Calculations on an O atom (neighbours Zn at 1.94 Å (which has 4 O), In at 2.03 Å (5 O), In at 2.08 Å (3 O); 3.32 Å from the defect) at interstitial H (charge -1; as H on metal; nearest metals In at 1.7 Å, Zn at 2.8 Å, Ga at 3.6 Å and Ga at 3.8 Å) in reduced-density amorphous InGaZnO4 (ρ = 4.75 g cm⁻³) with HSE06 on r2SCAN geometries (remark: such values missed their lab check; a learned potential made the glass; usually not the lowest form at this charge) yield a quadrupole coupling C_Q of ¹⁷O of 5.35 MHz and a field-gradient asymmetry η of 0.38.